formula  symmetry  case  functional  remark  result
GaIn2Cu3Se6  C2, monoclinic  Cu on the In site, site 2a at 0 0.5 0  hybrid DFT (HSE06)  -  (2-/-) double acceptor level above the valence band 0.63 eV; (2-/-) double acceptor level below the conduction band 0.32 eV
ordered BeTe0.75Se0.25  P-4m2, tetragonal  Se vacancy  r2SCAN with HSE06 band edges  -  luminescence band width at 300 K for capture of a hole by the defect with charge +1 0.40 eV
Mg3CdSe4  P-43m  (110) surface, ending in MgCdSe2 over Mg2Se2 and, on the other side, ending in Mg2Se2 over MgCdSe2  r2SCAN+rVV10  -  averaged surface energy E_surf 0.60 J m⁻²; height of occupied surface states above the valence-band maximum (VBM) 0.14 eV; mean direction-averaged surface stress (tensile positive) 0.2 N/m
VHfSi  P4/nmm, tetragonal  (001) surface, Hf-terminated, with Si beneath  DFT (r2SCAN)  -  E_surf 2.44 J m⁻²
MgGeTeO6  P-31c  N on O's site  r2SCAN with HSE06 band edges  -  luminescence band width at 300 K for capture of a hole by the defect with charge -1 0.71 eV
Fe2TiO5  C2/c  (100) surface, ending in O over Fe, O and TiO, from the bulk band edges  r2SCAN+U  -  EA 4.38 eV
Ni2La3P2N3  I4/mmm, tetragonal  -  DFT (r2SCAN)  -  average volume per atom 15.5 Å3/atom
Ga5Ni  I4/mcm, tetragonal  (001) surface, terminated by half a plane of Ga, with 2 Ga beneath  DFT (r2SCAN)  -  work function φ 4.76 eV
Cu2BeSiTe4  I-42m  Al on Si's site  r2SCAN+rVV10 with HSE06 band edges  -  (-/0) acceptor level above the valence band 0.04 eV; (-/0) acceptor level below the conduction band 0.78 eV
CuAu-ordered InGaP2  P-4m2  P on Ga's site, in the growth that favours it most  r2SCAN with HSE06 band edges  -  midgap formation energy 1.79 eV
CdMg5S6  C2/m, monoclinic  S on the Cd site  r2SCAN with HSE06 band edges  further charges may be stable  (+/2+) double donor level above the valence band 0.68 eV; (+/2+) double donor level below the conduction band 2.38 eV; (0/+) donor level above the valence band 1.24 eV; (0/+) donor level below the conduction band 1.82 eV; (2-/0) transition level above the valence band 1.34 eV; (2-/0) transition level below the conduction band 1.73 eV
sapphire (Al2O3)  -  O vacancy complexed with a Si atom occupying an Al lattice site  DFT (r2SCAN)  Si_Al–v_O can rearrange into a lower defect; some electrons of Si_Al(-2) may be the host's own  association energy for Si_Al^{2-} + V_O^{0} -> (Si_Al–V_O)^{2-} (isolated defects minus complex) 2.68 eV
CdIn2GeAs4  I-42m  C on As's site, in the growth that favours it most  r2SCAN+rVV10 with HSE06 band edges  -  E_form at the VBM (q = 0) 3.07 eV; E_form at the VBM (q = -1) 3.09 eV
Mn5Ge3  P63/mcm, hexagonal  Ge/Mn site exchange, charge: 0  DFT (r2SCAN)  -  energy cost of swapping two nearby atoms 1.94 eV
Na2LuMoO8P  Ibca, orthorhombic  O vacancy, site 16f at 0.24 0.01 0.57  hybrid DFT (HSE06)  further charges may be stable  (0/2+) transition level above the valence band 3.70 eV; (0/2+) transition level below the conduction band 2.01 eV
GaAs  -  Cu atom occupying a Ga lattice site, in the growth that favours it most  r2SCAN with HSE06 band edges  further charges may be stable  E_form at the VBM (q = 0) 1.33 eV; E_form at the VBM (q = -1) 1.53 eV; E_form at the VBM (q = -2) 2.09 eV
α-quartz-type BAsO4  -  C atom occupying an O lattice site, site 6c at 0.13 0.72 0.29, in the growth that favours it most  r2SCAN with HSE06 band edges  further charges may be stable  midgap formation energy 6.73 eV
Sr2InTaO6  C2/m  interstitial H, in the growth that favours it most  r2SCAN with HSE06 band edges  further charges may be stable  E_form at the VBM (q = +1) -1.85 eV; E_form at the VBM (q = -1) 6.49 eV
Mo2Sr5N7  P-1, triclinic  Mo vacancy, site 2i at 0.38 0.79 0.41  hybrid DFT (HSE06)  -  (-/0) acceptor level above the valence band 1.42 eV; (-/0) acceptor level below the conduction band 0.67 eV
CuBa2TeO6  P-1, triclinic  (010) surface, Ba-terminated, with O beneath, from the bulk band edges  DFT (r2SCAN)  -  EA 2.92 eV
CsSbSe2  P21/c, monoclinic  (110) surface, CsSe-terminated, with SbSe beneath, from the bulk band edges  r2SCAN+rVV10  -  VBM depth below vacuum 4.31 eV
Sb3AsTe6  P21/m  (10-2) surface, ending in Te over Te and Te, from the bulk band edges  hybrid DFT (HSE06)  -  EA 4.41 eV
ramanite-(Rb) (RbB5O6(OH)4·2H2O)  -  -  r2SCAN+rVV10  -  closest H–O contact distance 0.98 Å; closest B–O contact distance 1.36 Å; closest Rb–O contact distance 2.88 Å
Al2Ca3Si3O12  Ia-3d, cubic  Li atom occupying a Ca lattice site  r2SCAN with HSE06 band edges  further charges may be stable  (-/0) acceptor level above the valence band 1.76 eV; (-/0) acceptor level below the conduction band 5.31 eV
monoclinic Cu2GeS3  -  (010) surface, CuGeS2-terminated, with Cu2S2 beneath, from the bulk band edges  DFT (r2SCAN)  -  VBM depth below vacuum 5.15 eV
Sr2RhSbO6  P21/c  Rh on Sr's site  r2SCAN with HSE06 band edges  -  (0/+) donor level above the valence band 1.33 eV; (0/+) donor level below the conduction band 0.70 eV
Mn4WTa  P-3m1, trigonal  neutral Mn vacancy, site 6i at 0.17 0.83 0.75, Mn-rich  DFT (r2SCAN)  -  E_form 2.18 eV
monoclinic Ga2O3  -  O vacancy complexed with a Be atom occupying a Ga lattice site  DFT (r2SCAN)  -  (-/+) transition level above the valence band 2.64 eV
PdAs2F12  P-1, triclinic  (01-1) surface, F-terminated, with F and F beneath  r2SCAN+rVV10  -  E_surf 0.28 J m⁻²
Al3Sr3Ge2SbO14  P321, trigonal  F atom occupying an O lattice site, site 2d at 1/3 2/3 0.82  r2SCAN with HSE06 band edges  -  luminescence band width at 300 K for capture of a hole by the defect with charge -1 0.80 eV
ZrPO4F  C2/c, monoclinic  S atom occupying a F lattice site  DD-RSH-CAM  further charges may be stable  (-/0) acceptor level above the valence band 4.47 eV; (-/0) acceptor level below the conduction band 4.21 eV
ScBiO3  R3c, rhombohedral  H interstitial  hybrid DFT (HSE06)  -  (-/+) transition level above the valence band 3.32 eV; (-/+) transition level below the conduction band 0.97 eV